{"compound": "face-centered cubic Zr", "method": "DFT (PBEsol)", "ω_ln [meV]": 11.5, "defect-free London length λ_L [nm]": 43, "clean-limit coherence length [nm]": 23, "Fermi-surface variation of the superconducting energy gap Δ [%]": 10, "electron–phonon coupling constant times mean square phonon energy [meV²]": 233}
{"compound": "Bi2SnTe4", "space_group": "R-3m", "system": "(0001) surface", "method": "r2SCAN+rVV10", "E_surf [J/m2]": 0.15}
{"compound": "Ba2Hg3Sn", "space_group": "Cm", "method": "r2SCAN+rVV10", "bulk modulus [GPa]": 38}
{"compound": "Cu2CdSiSe4", "space_group": "I-42m", "system": "temperature: 600, bands: hse06, carriers: electrons, doping: 19", "method": "AMSET without the carriers' screening of phonons (r2SCAN's bands fitted to HSE06's, with spin-orbit coupling)", "thermoelectric power from AMSET for 10¹⁹ electrons/cm³ at 600 K [μV K⁻¹]": -161}
{"compound": "Ca2TiSnSi2O10", "space_group": "No. 2", "system": "temperature: 300, mass of: Ca, mass: 20.0", "method": "Boltzmann equation in r2SCAN, with Ca's mass set to 20", "average lattice thermal conductivity at 300 K (BTE, r2SCAN) with the atomic mass of one element changed [W/m·K]": 2.96, "phonon thermal conductivity κ_ph in the highest-κ direction at 300 K, from the Boltzmann equation with r2SCAN and a modified mass for one element [W/m·K]": 3.36, "lattice thermal conductivity along the least conductive direction at 300 K (BTE, r2SCAN, one element's atomic mass modified) [W/m·K]": 2.36, "κ_L,max/κ_L,min at 300 K (r²SCAN, BTE, mass of one element modified)": 1.42, "direction-averaged κ_L at 300 K without isotope scattering (r2SCAN phonon BTE, modified atomic mass for one element) [W/m·K]": 2.97, "average phonon linewidth-to-frequency ratio at 300 K from the r2SCAN Boltzmann transport equation with the mass of one element modified [%]": 4.70}
{"compound": "K2Cd3GeAs4", "space_group": "Cm", "method": "r2SCAN meta-GGA", "magnetization M [μB/atom]": 0.00}
{"compound": "Hf(CN2)2", "space_group": "No. 60", "method": "HSEsol", "average volume per atom [Å³/atom]": 16.2}
{"compound": "orthorhombic ZnSnN2", "space_group": "Pna21", "method": "harmonic phonons in HSE06 (as a correction to r2SCAN's)", "average vibrational frequency calculated with the HSE06 hybrid functional [1/cm]": 365.6, "vibrational zero-point energy (ZPE) with the HSE06 hybrid functional [meV per atom]": 68.0, "phonon ω_min over cell-doubling q (HSE06, < 0 if imaginary) [1/cm]": 75, "highest phonon wavenumber from the HSE06 hybrid functional [1/cm]": 715}
{"compound": "Ti2WCo9", "space_group": "No. 160", "method": "revTPSS", "magnetization M [μB/atom]": 0.00}
{"compound": "KCo2N2", "space_group": "No. 140", "system": "start: r²SCAN", "method": "G₀W₀@r2SCAN", "G0W0 electron lifetime at 2 eV [fs]": 4.3, "λ_IMFP of electrons at an energy of 2 eV (G0W0) [nm]": 1.2, "hot-hole lifetime at 2 eV (G0W0) [fs]": 2.1, "G0W0 hole inelastic mean free path at 2 eV [nm]": 0.5, "λ_IMFP of electrons at an energy of 5 eV (G0W0) [nm]": 1.1}
{"compound": "MnGa2Se4", "space_group": "No. 82", "system": "(101) face", "method": "r2SCAN meta-GGA", "remark": "may be polar", "E_surf [J/m2]": 0.52}
{"compound": "In3AsSe3", "space_group": "No. 160", "method": "r2SCAN+rVV10", "average volume per atom [Å³/atom]": 27.6}
{"compound": "Cd4BeIn2Te8", "space_group": "I-4m2", "method": "r2SCAN+rVV10", "bulk modulus [GPa]": 37}
{"compound": "Nb4NiGe", "space_group": "No. 124", "method": "r2SCAN+rVV10", "mass per unit volume [g cm⁻³]": 8.59, "decomposition energy (negative if stable) [meV per atom]": 37, "cohesive energy per atom [eV atom⁻¹]": 6.32, "density of states at the Fermi level [per eV per atom]": 0.89}
{"compound": "GdS2", "space_group": "P21/c", "method": "r2SCAN meta-GGA", "remark": "without scattering by spins", "κ_L along a at 300 K (BTE, r2SCAN) [W/m·K]": 2.68, "phonon thermal conductivity along b at 300 K from r²SCAN Boltzmann transport calculations [W/m·K]": 3.01, "κ_ph ∥ c (300 K, BTE, r2SCAN) [W/m·K]": 2.84, "isotropic average of the lattice thermal conductivity tensor at 300 K without isotopic disorder (phonon Boltzmann equation, r2SCAN meta-GGA) [W/m·K]": 2.86, "maximum directional lattice thermal conductivity at 300 K from the Boltzmann transport equation with r2SCAN [W/m·K]": 3.01}
{"compound": "CdI2-type VCl2", "method": "r2SCAN+rVV10", "heat of formation [eV atom⁻¹]": -1.77, "experimental value": "formation enthalpy = -110 kcal/mol (CdI2 type, 298 K)"}